According to r²SCAN+D3(BJ), ZnSb2Te [R3m] (remark: doubtful: the gap is so narrow that the bands may be crossed or inverted) has a theoretical electronic band gap of 0.1 eV.
According to TPSS, Pb3STeSe [Cmcm] has a theoretical electronic band gap of 0.3 eV.
As measured, ZnGeAs2 (I-42d) has a band gap of 1.15 eV. At the DD-r²SCANH level, chalcopyrite zinc germanium arsenide shows a theoretical electronic band gap of 0.9 eV.
According to N12, ZnMgLi2H6 [R3] (under 3 GPa pressure) has a theoretical electronic band gap of 2.8 eV.
At the DD-PBE0 level, GaInSe2 [P3m1] (under 1 GPa pressure) shows a theoretical electronic band gap of 1.2 eV.
At the TASK level, perovskite KZnF3 [Pm-3m] shows a theoretical electronic band gap of 6.4 eV.
At the HSE06 hybrid DFT level, Ga3In2AsSb4 [R3m] shows a theoretical electronic band gap of 0.2 eV.
According to DFT (PBEsol), RaBa5As3I3 [Cm] has a theoretical electronic band gap of 1.1 eV.
At the TPSSh level, Ca5TeSe4 [Immm] (under 1.5 GPa pressure) shows a theoretical electronic band gap of 2.3 eV.
As measured, unstrained Pd (Fm-3m) has a band gap of 0 eV (a metal, no gap). At the BLYP level, fcc palladium (+1.6% uniaxial deformation along [111]) shows a theoretical electronic band gap of 0.0 eV.
According to DFT (PBEsol), Pb4SiGe3 [P3m1] (in the Sn4SiGe3 lattice) has a theoretical electronic band gap of 0.0 eV.
According to N12-SX, InAlY2O6 [Cm] has a theoretical electronic band gap of 4.6 eV.
At the HSE12s level, InPdLaSr [F-43m] shows a theoretical electronic band gap of 0.0 eV.
When NbN (phase not stated) at ambient pressure is measured, the band gap is 0 eV (a metal, no gap). According to HSE06 hybrid DFT, WC-type niobium mononitride (under 5 GPa pressure) has a theoretical electronic band gap of 0.0 eV.
At the HISS level, VMgO3 [Cmcm] shows a theoretical electronic band gap of 5.4 eV.
According to HSE12, Mg2Zn2S3Se [P3m1] (on the lattice of Cd2Zn2S3Se) has a theoretical electronic band gap of 3.3 eV.